First-principles data

When cleavage along the (100) plane of PtSi (space group Pnma) (MnP structure, setting with c > a > b, interlayer spacing 0.81 Å at the cut, Si termination on both surfaces) is calculated with r²SCAN (remark: in r2SCAN the structure is unstable, or nearly so, even before it's strained; another cut of this plane is weaker), the tensile stress across the cleavage plane when rigidly opened by 1.05 Å is 19.7 GPa, the tensile stress across the cleavage plane when rigidly opened by 1.4 Å is 11.9 GPa, the tensile stress across the cleavage plane when rigidly opened by 1.9 Å is 5.19 GPa, the tensile stress across the cleavage plane when rigidly opened by 2.6 Å is 1.66 GPa and the tensile stress across the cleavage plane when rigidly opened by 3.6 Å is 0.51 GPa. We ran r²SCAN on cleavage on the (211) plane of FeAl (space group Pm-3m) (cut between atomic planes 1.16 Å apart, with Fe and Al outermost on both sides) (remark: a lower, probably false magnetic state was set aside) and found that its tensile stress across the cleavage plane when rigidly opened by 1.4 Å is 23.2 GPa, its tensile stress across the cleavage plane when rigidly opened by 1.9 Å is 13.5 GPa, its tensile stress across the cleavage plane when rigidly opened by 2.6 Å is 5.29 GPa and its tensile stress across the cleavage plane when rigidly opened by 3.6 Å is 1.29 GPa. When (0001) cleavage through a layer of substitutional Ir on Co sites in Co (space group P6_3/mmc) (Γ_Ir = 4.78 nm⁻² (1 per 4 primitive 2D cells), cell charge q = 0, cleaved between atomic planes spaced by 1.98 Å) is calculated with GGA-PBEsol, the tensile stress across the cleavage plane when rigidly opened by 2.2 Å is 5.50 GPa. When cleavage through a sheet of Se on Ir sites in the (111) plane of Ir (space group Fm-3m) (3.91 Se per nm² or 1 per 4 primitive cells of the plane, neutral cell, cut between atomic planes 2.22 Å apart) is calculated with r²SCAN, the tensile stress across the cleavage plane when rigidly opened by 0.25 Å is 27.7 GPa, the tensile stress across the cleavage plane when rigidly opened by 0.45 Å is 31.9 GPa, the tensile stress across the cleavage plane when rigidly opened by 0.65 Å is 29.4 GPa, the tensile stress across the cleavage plane when rigidly opened by 0.9 Å is 23.3 GPa, the tensile stress across the cleavage plane when rigidly opened by 1.4 Å is 12.2 GPa and the tensile stress across the cleavage plane when rigidly opened by 2.2 Å is 3.75 GPa. We ran r²SCAN on (111) cleavage through a layer of substitutional Sn on Cu sites in Cu (space group Fm-3m) (Γ_Sn = 18.09 nm⁻² (1 per primitive 2D cell), cell charge q = 0, cleaved between atomic planes spaced by 2.06 Å) and found that its tensile stress across the cleavage plane when rigidly opened by 2.2 Å is 2.25 GPa. We ran r²SCAN on (111) cleavage through a layer of substitutional Zr on Rh sites in Rh (space group Fm-3m) (Γ_Zr = 4.0 nm⁻² (1 per 4 primitive 2D cells), cell charge q = 0, cleaved between atomic planes spaced by 2.19 Å) (remark: r2SCAN probably overstates the clean faces' magnetism) and found that its tensile stress across the cleavage plane when rigidly opened by 2.2 Å is 5.46 GPa. We ran r²SCAN on (111) cleavage through a layer of substitutional Sn on Si sites in CoSi2 (space group Fm-3m) (fluorite-type structure, 2.05 Sn per nm² (1 per 4 primitive surface cells), charge-neutral cell, cleaved between atomic planes 1.53 Å apart, Si-terminated on both sides) and found that its tensile stress across the cleavage plane when rigidly opened by 0.25 Å is 23.8 GPa, its tensile stress across the cleavage plane when rigidly opened by 0.45 Å is 26.6 GPa, its tensile stress across the cleavage plane when rigidly opened by 0.65 Å is 24.5 GPa, its tensile stress across the cleavage plane when rigidly opened by 0.9 Å is 19.4 GPa, its tensile stress across the cleavage plane when rigidly opened by 1.4 Å is 7.92 GPa and its tensile stress across the cleavage plane when rigidly opened by 2.2 Å is 1.96 GPa. When (0001) cleavage through a layer of substitutional Ag on Ru sites in Ru (space group P6_3/mmc) (Γ_Ag = 3.95 nm⁻² (1 per 4 primitive 2D cells), cell charge q = 0, cleaved between atomic planes spaced by 2.13 Å) is calculated with r²SCAN, the tensile stress across the cleavage plane when rigidly opened by 2.2 Å is 6.32 GPa.